Simulation summary

Task: estimate the optB88-vdW//rev-vdW-DF2 result for CHCHC on the (211) surface of iridium (remark: the same calculation in rev-vdW-DF2 missed its lab check).
Answer: formation energy relative to CH4(g) and H2(g) 2.25 eV